formula	space group	case	theory	remark	result
LaCu4Zn2	I4/mmm	-	PET-OMat-S (machine-learned potential)	-	elastic stiffness coefficient c44 25.60 GPa; Poisson's ratio (Hill) 0.336; longitudinal acoustic velocity (polycrystalline average) 4.084 km/s; aggregate shear-wave velocity VS 2.031 km/s; θD from the mean sound velocity 270.5 K
Ba2Al2O5	C2/m	-	PET-OMAD-S (machine-learned potential)	without LO-TO splitting	highest Γ-point phonon frequency 710 cm⁻¹
CaLaSi2	Amm2	-	BLYP	-	volume 25.9 Å³ per atom
Na2Al2Se3S	P1	-	MS2	doubtful: it includes the strain energy of another functional's geometry	formation energy referenced to the C2/c phases of NaAlSe2 and NaAlS2 3.750 meV per atom
SnGe	P-6m2	-3% uniaxial strain along [0001]	GGA-PBEsol	-	volume 27.9 Å³ per atom
BaPdGeSi2	I4mm	-	optB88-vdW	-	N(E) within ~0.2 eV of EF 0.364 states/eV per atom
Ta4Pd5Pt	Cmmm	-	MS0	-	E_form -0.46 eV per atom
Au3In	Pm-3m	using the Pd3In cell parameters	mBEEF	-	computed VBM–CBM gap 0.00 eV